Simulation summary

Formula, Space group, System, Method, Remark, Result
theta-Al2O3, -, "H_i-Hf_Al complex, lowest-energy structure taken separately for each charge", DD-r²SCAN, the pair may not be bound; not checked against measurements, "min eig(Pij), elastic dipole tensor, q = +2, EF − E_VBM = 0 (positive for expansion) 15.0 eV; intermediate principal component of the defect elastic dipole in charge state +2, Fermi energy at the valence-band maximum, positive for a defect that expands the host 22.1 eV; highest elastic dipole principal value for the defect with charge +2, Fermi level at the top of the valence band (expansion positive) 22.7 eV"
reaction Al(CH3)3* → Al(CH3)2* + CH3* on Rh(111) precovered with 1.3 hfac per nm², -, "1.57 nm² cell, hfac: hexafluoroacetylacetonate", rev-vdW-DF2, this method missed its lab check on clean surfaces' barriers; an adsorbed state may be short-lived, Ea from the adsorbed reactant 0.13 eV
gaseous Ge(OAc)2, -, name: bis(acetato)germanium, G0W0@ωB97X-D3(BJ)//ωB97X-D3(BJ), -, "binding energy of the occupied level numbered 1 from the HOMO, degenerate sets counted once 9.6 eV; binding energy of the occupied level numbered 2 from the HOMO, degenerate sets counted once 11.3 eV; binding energy of the occupied level numbered 3 from the HOMO, degenerate sets counted once 11.5 eV; binding energy of the occupied level numbered 4 from the HOMO, degenerate sets counted once 12.2 eV; binding energy of the occupied level numbered 5 from the HOMO, degenerate sets counted once 14.1 eV; binding energy of the occupied level numbered 6 from the HOMO, degenerate sets counted once 14.6 eV"
InGaZnO4 quenched into the amorphous state at 3 K ps⁻¹, -, "O atom (neighbours Ga at 1.83 Å (which has 4 O), In at 2.05 Å (5 O), In at 2.23 Å (6 O)), no defects, quench #5, broadening = 1 eV, energy calibrated to expt. ZnO peak", r²SCAN with a full core hole, such values missed their lab check; a learned potential made the glass, "O K-edge XANES onset energy at σ = 0.25 Mb 531.63 eV; center of gravity of the O K-edge absorption from 528 to 548 eV 538.46 eV; X-ray absorption peak energy Ep (O K edge, 1st of 3 peaks) 533.8 eV; energy position of oxygen K-edge XANES peak 2 of 3 536.4 eV; O K-edge absorption peak energy (3rd of 3 peaks) 540.9 eV"
hexagonal NbSi2, P6222, point defect Be_Nb, RPBE on r²SCAN geometries, not checked against measurements, "defect formation energy of dissolved Be, chemical potentials fixed by bulk Be and bulk Nb 3.59 eV"
H2O2(aq) oxidation of the Si–C bond of the SiC or SiCO cluster model Si(OH)F2–CH2SiH3, -, "stepwise oxidative pathway, 1 M etchant, 3 added explicit waters", LC-ωPBE-D3(BJ)/SMD//B3LYP-D4, this method missed its lab check, "G(reactant complex) − G(separated reactants) at 25 °C 23.5 kJ mol⁻¹; Gibbs free energy of the intermediate (adduct) relative to the separated reactants at 25 °C 62.9 kJ mol⁻¹; ΔG‡_TS2 vs. infinitely separated reactants, C-O formation, Si-C and O-O scission, H transfer, 25 °C 159.0 kJ mol⁻¹; product-complex free energy at 25 °C, referenced to the free reactants -292.9 kJ mol⁻¹"
InP, -, "point defect O_i, charge 0, C1 but nearly Cs symmetry, local vibrational mode: the highest of 5 found about its light atoms, mainly a stretch of P-O", PBEsol at r²SCAN's lattice, "the defect has a further local mode, which wasn't calculated", harmonic frequency calculated in the 64-atom host supercell with one k-point 935 1/cm
polar Pca2₁ HfO2 with cation-site fractions of 3.12% Ba and 3.12% W, -, "stress-free, single Hf30BaWO64 special quasirandom structure, collective polarization reversal through the Pbcm intermediate with oxygen crossing the cation planes", HSE06 on r²SCAN+rVV10 geometries, not checked against measurements, barrier height for polarization switching 177.5 meV per formula unit
O vacancy with added 2 F near the interface of HfO2/SiO2 on Si(001), -, "located 0.1 Å into the amorphous SiO2 film from interface 1, the upper (001) silicon surface", r2SCAN, one site in one model; not checked against measurements, binding energy (positive if bound) relative to 2 separate atoms of interstitial F 6.5 Å into the Si (Fermi level at the VBM of Si) 3.29 eV; binding energy (positive if bound) relative to 2 separate atoms of interstitial F 6.5 Å into the Si (Fermi level at mid-gap of Si) 4.05 eV; binding energy (positive if bound) relative to 2 separate atoms of interstitial F 6.5 Å into the Si (Fermi level at the CBM of Si) 4.24 eV
antipolar Pbca-ZrO2 with 3.12% of the host cations replaced by germanium and 3.12% by titanium, -, "fully relaxed Zr30GeTiO64 supercell, one special quasi-random structure", r²SCAN+rVV10, not checked against measurements, energy relative to the polar orthorhombic Pca2_1 phase 0.5 meV per formula unit
Ge(111) with a single hydrogen atom chemisorbed on each first-layer germanium atom, -, "etch step (*Ge)GeHF2 + HF(g) + H2O(g) → *GeH + GeHF3(g) + H2O(g) (HF breaking the last Ge-Ge back bond, with H2O as the proton's relay), computational cell spanning 1.25 nm² in the surface plane", transition-state theory on HSE06-D3(BJ)//r²SCAN+rVV10, r2SCAN+rVV10 missed its lab check on barriers; a lower path may exist, base-10 logarithm of the first-order rate constant in s⁻¹ for reaction of the adsorbed reactant at 25 °C -17.8; base-10 logarithm of the first-order rate constant in s⁻¹ for reaction of the adsorbed reactant at 250 °C -5.1; base-10 logarithm of the first-order rate constant in s⁻¹ for reaction of the adsorbed reactant at 600 °C 1.7
"indium zinc oxide (amorphous, 2 In per 1 Zn)", -, "O atom (neighbours Zn at 2.05 Å (which has 4 O), In at 2.09 Å (5 O), In at 2.22 Å (6 O), In at 2.22 Å (6 O); 3.5 Å from the defect) at an O vacancy holding one H (charge -1; as H on metal; the missing O was bonded to 2 In and 1 Zn; nearest metals In at 1.4 Å, In at 2.0 Å, Zn at 3.1 Å, Zn at 3.2 Å and In at 3.7 Å)", HSE06 ΔSCF on r²SCAN geometries, "not checked against measurements; a learned potential made the glass; metals trap two of the electrons, and in HSE06 such forms are almost never as stable as charge +1; includes a lasting rearrangement of the glass; without the cell's charged background, about 0.2 eV higher per unit of positive charge", XPS chemical shift ΔEb of the O 1s level relative to its mean in the defect-free film 0.08 eV
amorphous phase of In-Ga-Zn-O with 5:1:3 cation stoichiometry, -, "O atom (of a hydroxyl; neighbours In at 2.19 Å (which has 6 O), In at 2.32 Å (5 O), In at 2.41 Å (6 O); H at 0.985 Å; 0.98 Å from the defect) at two interstitial H from a split H2 (charge 0; as one H on metal and a hydroxyl; the metals nearest to either H are Zn at 1.7 Å, Zn at 2.0 Å, In at 2.5 Å, In at 2.6 Å and In at 2.6 Å)", HSE06 ΔSCF on r²SCAN geometries, a learned potential made the glass, XPS chemical shift ΔEb of the O 1s level relative to its mean in the defect-free film 1.41 eV
"H2/hydroxylated m-HfO2(001), bridging OH density 7.6 nm⁻²", -, associative (non-dissociative) adsorption at 0.95 nm⁻², r²SCAN+rVV10, -, minimum nonbonded H(ads)···Hf(surf) distance 2.87 Å; largest Δr(H–H) upon adsorption 0.007 Å
a regular Si atom (as a self-trapping site) near the interface of HfO2/SiO2 on Si0.75Ge0.25(001) strained to Si, -, "2.4 Å into the amorphous SiO2 from interface 1, the upper (001) face of Si0.75Ge0.25 against SiO2, at a site bonded to 4 O, Fermi level at the VBM of Si0.75Ge0.25", HISS, one site in one model; not checked against measurements, "formation energy from the neutral site as built, charge 0 0.00 eV"
"indium gallium oxide (amorphous, 1 In per 2 Ga)", -, "O atom (neighbours Ga at 1.91 Å (which has 4 O), Ga at 1.93 Å (5 O), In at 2.05 Å (5 O); 1.44 Å from the defect) at an O vacancy (charge +2; the missing O was bonded to 1 In and 2 Ga; nearest metals Ga at 1.7 Å, Ga at 2.0 Å, In at 2.5 Å, Ga at 3.0 Å and Ga at 3.0 Å)", HSE06 ΔSCF on r²SCAN geometries, "not checked against measurements; a learned potential made the glass; without the cell's charged background, about 0.2 eV higher per unit of positive charge", XPS chemical shift ΔEb of the O 1s level relative to its mean in the defect-free film 0.58 eV